Relaxed structures from a DFT study of the aqueous cleavage of the Ga-O bond of Ga(OH)2(H2O)-OGa(OH)2(H2O) (a cluster model of Ga2O3) by HBr; 3 further explicit waters, its parts already together

They can include metastable forms and fragments. Learned potentials proposed many of the starting structures.

The reactants' complex (1 Br, 2 Ga, 15 H and 10 O atoms, singlet), relaxed in B3LYP-D4 in a continuum of water:
28
pbc="F F F"
O -1.759 0.676 -0.707
Ga -0.124 1.109 -1.612
O -0.421 2.735 -2.363
O 0.329 -0.408 -2.56
O 1.183 1.121 -0.217
Ga 1.852 -0.463 0.645
O 1.6 -1.744 -0.765
O 0.688 -0.851 2.021
O 3.649 -0.385 0.926
Br 0.563 2.542 2.604
O -1.577 -1.465 0.783
O -2.342 2.503 1.043
O -0.124 -3.59 -0.152
H -1.726 -0.18 -0.164
H 0.347 3.055 -2.86
H 1.166 -1.296 -1.575
H 0.778 -0.216 -3.398
H 0.983 -2.517 -0.528
H 0.536 -0.028 2.525
H 3.862 0.042 1.77
H 0.98 1.775 0.501
H -2.49 3.373 0.638
H -0.783 -1.23 1.35
H -2.326 -1.577 1.389
H -2.034 1.405 -0.052
H -1.503 2.598 1.555
H -0.482 -4.024 -0.943
H -0.824 -2.96 0.146

The reactants' complex (1 Br, 2 Ga, 15 H and 10 O atoms, singlet), relaxed in B3LYP-D4 in a continuum of water:
28
pbc="F F F"
O 1.954 -2.219 -0.714
Ga 0.105 -2.337 -0.5
O -0.676 -2.184 -2.182
O -0.164 0.467 3.361
O -0.32 -0.613 0.214
Ga 0.143 1.118 -0.586
O -0.569 0.403 -2.379
O 0.517 2.759 -1.401
O 2.026 0.361 -0.917
Br -3.082 -0.274 2.012
O 0.789 1.741 1.26
O -1.801 1.751 -0.165
O -0.599 -3.693 0.505
H 2.447 -2.567 0.045
H -0.24 -2.724 -2.859
H -2.291 1.243 0.534
H -0.237 1.029 4.148
H -0.615 -0.61 -2.436
H 1.278 3.191 -0.987
H 0.656 2.691 1.406
H -1.129 -0.61 0.773
H 2.117 -0.65 -0.848
H -1.092 0.241 3.118
H 0.419 1.27 2.07
H -0.049 0.711 -3.138
H -1.834 2.685 0.102
H -0.132 -3.796 1.348
H 2.379 0.618 -1.784
